Simulation summary

Task: estimate the DFT (LDA) result for dhcp Al.
Answer: density of states within about 0.2 eV of the Fermi energy 0.395 states/eV per atom

Q: What does DFT (LDA) give for Ba2TiSnO6 (No. 123) (-1% biaxial strain in the (110) plane)?
A: The a-axis lattice constant is 4.026 Å, the lattice constant c is 7.952 Å, the crystal density is 6.922 g cm⁻³, the average distance from each atom to its closest neighbor is 2.139 Å, the shortest Ti nearest-neighbour distance is 1.914 Å and the longest Ti bond length in the first coordination shell is 2.013 Å.

Q: What does DFT-PBEsol give for ZnSeO3 (No. 61) (+0.75% uniaxial strain along [100])?
A: The longest Se bond length in the first coordination shell is 1.757 Å and the mean ε_trans is -0.175 %.

Q: What does DFT-PBE give for TiSnS4 (No. 119)?
A: The average volume per atom is 24.5 Å^3/atom.

Q: What does DFT-PBEsol give for SbSe3 (P4/mmm) (on the lattice of AgSe3)?
A: The theoretical electronic band gap is 0.00 eV.

Q: What does GW (G0W0@PBE) give for Pb2SnTiO6 (No. 25)?
A: The theoretical electronic band gap is 3.27 eV.

Task: estimate the rSCAN result for BaAl2ZrO6 (No. 123).
Answer: hole effective mass mh* harmonically averaged over directions 1.883 m₀

Task: estimate the WC result for Ta4C3 (No. 160) (remark: doubtful: it includes the strain energy of another functional's geometry).
Answer: enthalpy of formation -0.65 eV per atom